Computed values

r2SCAN with semicore states run on amorphous In-Zn oxide (In:Zn = 2:1), O atom (bonded to 3 In and 1 Zn at 2.06 to 2.30 Å), defect-free, quenched sample 6 (remark: such values missed their lab check; a learned potential made the glass) finished: quadrupole coupling C_Q of ¹⁷O = 1.46 MHz
LAK on r2SCAN geometries run on amorphous InGaO_x (In/Ga = 1/5), O atom (bonded to 1 In and 2 Ga; 1.72 Å from the defect) at an O vacancy (charge +2; the missing O was bonded to 2 In and 2 Ga; nearest metals Ga at 1.7 Å, Ga at 2.2 Å, In at 2.5 Å, In at 2.9 Å and Ga at 3.1 Å) (remark: such values missed their lab check; a learned potential made the glass; includes a lasting rearrangement of the glass) finished: quadrupole coupling C_Q of ¹⁷O = 4.22 MHz
r2SCAN run on amorphous InZnO_x (In/Zn = 1/2), O atom (bonded to 2 In and 2 Zn; 2.47 Å from the defect) at an O vacancy holding one H (charge -1; as H on metal; the missing O was bonded to 2 In and 2 Zn; nearest metals Zn at 1.9 Å, In at 2.1 Å, Zn at 2.4 Å, In at 2.5 Å and Zn at 2.9 Å) (remark: such values missed their lab check; a learned potential made the glass; it may ionize in a larger cell; metals trap two of the electrons, and in HSE06 such forms are almost never as stable as charge +1; includes a lasting rearrangement of the glass) finished: quadrupole coupling C_Q of ¹⁷O = -1.37 MHz, field-gradient asymmetry η = 0.76
r2SCAN run on amorphous In-Ga-Zn oxide (In:Ga:Zn = 2:3:1), O atom (bonded to 1 In and 3 Ga; to 1 In and 2 Ga without the defect; 3.53 Å from the defect) at an O vacancy holding two H (charge +2; as one H on metal and a hydroxyl; the missing O was bonded to 1 In and 2 Ga; nearest metals Ga at 1.9 Å, In at 1.9 Å, Ga at 3.1 Å, Ga at 3.2 Å and Ga at 3.6 Å) (remark: such values missed their lab check; a learned potential made the glass; includes a lasting rearrangement of the glass) finished: quadrupole coupling C_Q of ¹⁷O = -2.48 MHz, field-gradient asymmetry η = 0.84
r2SCAN run on amorphous mixed oxide of indium, gallium and zinc in the atomic proportions 1:2:1, O atom (bonded to 2 Ga and 1 Zn; 3.86 Å from the defect) at interstitial H (charge -1; as a hydroxyl; nearest metals Ga at 2.4 Å, Ga at 2.4 Å, In at 2.8 Å, Ga at 2.9 Å and Ga at 3.0 Å) (remark: such values missed their lab check; a learned potential made the glass; it may ionize in a larger cell; metals trap two of the electrons, and in HSE06 such forms are almost never as stable as charge +1; includes a lasting rearrangement of the glass) finished: quadrupole coupling C_Q of ¹⁷O = 4.90 MHz, field-gradient asymmetry η = 0.31
HSE06 on r2SCAN geometries run on amorphous GaZnO_x (Ga/Zn = 1/2), O atom (bonded to 1 Ga and 3 Zn; 2.36 Å from the defect) at an O vacancy holding one H (charge -1; as H on metal; the missing O was bonded to 1 Ga and 2 Zn; nearest metals Zn at 1.5 Å, Ga at 1.6 Å, Zn at 1.9 Å, Ga at 3.2 Å and Zn at 3.2 Å) (remark: such values missed their lab check; a learned potential made the glass; metals trap two of the electrons, and in HSE06 such forms are almost never as stable as charge +1) finished: quadrupole coupling C_Q of ¹⁷O = -3.74 MHz
HSE06 on r2SCAN geometries run on amorphous mixed oxide of indium, gallium and zinc in the atomic proportions 1:4:1, O atom (bonded to 1 In and 2 Ga; 2.73 Å from the defect) at an O vacancy holding one H (charge +1; as H on metal; the missing O was bonded to 3 Ga; nearest metals Ga at 1.8 Å, Ga at 2.0 Å, Ga at 2.5 Å, Ga at 3.4 Å and In at 3.6 Å) (remark: such values missed their lab check; a learned potential made the glass) finished: quadrupole coupling C_Q of ¹⁷O = 4.56 MHz
r2SCAN run on amorphous mixed oxide of indium, gallium and zinc in the atomic proportions 5:1:3, O atom (bonded to 1 In, 1 Ga and 2 Zn; 3.93 Å from the defect) at interstitial H (charge -1; as a hydroxyl; nearest metals Ga at 2.3 Å, Zn at 2.4 Å, In at 2.7 Å, Zn at 2.8 Å and In at 2.9 Å) (remark: such values missed their lab check; a learned potential made the glass; it may ionize in a larger cell; metals trap two of the electrons, and in HSE06 such forms are almost never as stable as charge +1; includes a lasting rearrangement of the glass) finished: quadrupole coupling C_Q of ¹⁷O = -1.55 MHz, field-gradient asymmetry η = 0.47
r2SCAN run on amorphous InGaO_x (In/Ga = 2/1), O atom (bonded to 1 In and 2 Ga; 3.13 Å from the defect) at an O vacancy holding one H (charge +1; as H on metal; the missing O was bonded to 2 In and 1 Ga; nearest metals Ga at 1.9 Å, In at 2.1 Å, In at 2.4 Å, Ga at 3.0 Å and In at 3.1 Å) (remark: such values missed their lab check; a learned potential made the glass) finished: quadrupole coupling C_Q of ¹⁷O = 5.36 MHz, field-gradient asymmetry η = 0.59
r2SCAN run on amorphous GaZnO_x (Ga/Zn = 5/1), O atom (bonded to 3 Ga; 2.39 Å from the defect) at an O vacancy holding two H (charge 0; as two H on metals; the missing O was bonded to 3 Ga; nearest metals Ga at 1.7 Å, Ga at 1.9 Å, Ga at 2.1 Å, Zn at 2.9 Å and Ga at 3.0 Å) (remark: such values missed their lab check; a learned potential made the glass) finished: quadrupole coupling C_Q of ¹⁷O = 4.57 MHz, field-gradient asymmetry η = 0.43
HSE06 on r2SCAN geometries run on amorphous GaZnO_x (Ga/Zn = 2/1), O atom (bonded to 3 Ga; 2.96 Å from the defect) at interstitial H (charge -1; as a hydroxyl; nearest metals Ga at 2.4 Å, Ga at 2.4 Å, Ga at 2.6 Å, Ga at 2.9 Å and Ga at 3.0 Å) (remark: such values missed their lab check; a learned potential made the glass; metals trap two of the electrons; includes a lasting rearrangement of the glass) finished: quadrupole coupling C_Q of ¹⁷O = 4.55 MHz
HSE06 on r2SCAN geometries run on a-InGaZnO4 model prepared by cooling at 3 K/ps, O atom (bonded to 4 In; 3.57 Å from the defect) at an O vacancy holding two H (charge 0; as two H on metals; the missing O was bonded to 2 In and 2 Zn; nearest metals In at 2.0 Å, Zn at 2.0 Å, Zn at 2.2 Å, In at 2.7 Å and Ga at 3.3 Å) (remark: such values missed their lab check; a learned potential made the glass) finished: quadrupole coupling C_Q of ¹⁷O = 1.27 MHz
LAK on r2SCAN geometries run on amorphous InGaO_x (In/Ga = 1/2), O atom (bonded to 2 In and 1 Ga; 3.84 Å from the defect) at an O vacancy (charge 0; the missing O was bonded to 2 Ga; nearest metals Ga at 1.6 Å, Ga at 1.7 Å, Ga at 2.6 Å, In at 3.3 Å and In at 3.5 Å) (remark: such values missed their lab check; a learned potential made the glass) finished: quadrupole coupling C_Q of ¹⁷O = 4.92 MHz
HSE06 on r2SCAN geometries run on amorphous InGaO_x (In/Ga = 3/1), O atom (bonded to 4 In; 2.91 Å from the defect) at an O vacancy holding one H (charge +1; as H on metal; the missing O was bonded to 3 In and 1 Ga; nearest metals In at 2.0 Å, In at 2.4 Å, Ga at 2.5 Å, In at 2.6 Å and In at 2.8 Å) (remark: such values missed their lab check; a learned potential made the glass; includes a lasting rearrangement of the glass) finished: quadrupole coupling C_Q of ¹⁷O = 3.04 MHz
r2SCAN run on amorphous InGaO_x (In/Ga = 1/1), O atom (bonded to 3 In and 1 Ga; to 2 In and 1 Ga without the defect; 2.46 Å from the defect) at an O vacancy holding one H (charge -1; as H on metal; the missing O was bonded to 3 In and 1 Ga; nearest metals Ga at 1.7 Å, In at 2.0 Å, In at 2.4 Å, In at 2.7 Å and In at 2.9 Å) (remark: such values missed their lab check; a learned potential made the glass; the structure isn't a minimum in HSE06; it may ionize in a larger cell; metals trap two of the electrons, and in HSE06 such forms are almost never as stable as charge +1) finished: quadrupole coupling C_Q of ¹⁷O = 2.80 MHz, field-gradient asymmetry η = 0.27
LAK on r2SCAN geometries run on amorphous mixed oxide of indium, gallium and zinc in the atomic proportions 2:1:3, O atom (bonded to 2 In, 1 Ga and 2 Zn at 1.97 to 2.58 Å), pristine, quenched model 6 (remark: such values missed their lab check; a learned potential made the glass) finished: quadrupole coupling C_Q of ¹⁷O = 1.65 MHz